Calculated properties

Q: What does transition-state theory on ωB97M-V//r2SCAN+rVV10 give for the reaction O-H* + Ta(NMe2)5 → O-Ta(NMe2)4* + HNMe2 (Ta(NMe2)5 = pentakis(dimethylamido)tantalum) at a full inhibitor layer of bis(dimethylamino)dimethylsilane (bound by SiMe2(NMe2)2 + H* → SiC4H12N* + C2H7N; 0.7 per nm²) on methylated amorphous SiO2 (a model of SiOCH), with 2.8 Si-CH3 and 1.4 OH per nm² (1.45 nm² cell, gas at 10 Pa) (remark: not checked against measurements; from a constrained structure, not a true saddle; one patch of a glass that a learned potential made; the slab may have a lower form; with estimated vibrations)?
A: The Arrhenius activation energy of the reaction from the adsorbed state (250 °C) is 1.02 eV, the log10 of the rate constant of the reaction from the adsorbed state in s⁻¹ (250 °C) is 4.1, the log10 of the reverse rate constant in s⁻¹ (250 °C) is 1.5 and the log10 of the reaction probability per collision (250 °C) is -8.5.